DFT results

formula & space group & theory & formation energy [eV per atom] \\
\hline
TaNb3N4 & R-3m & PET-OMat-S (machine-learned potential) & -0.91 \\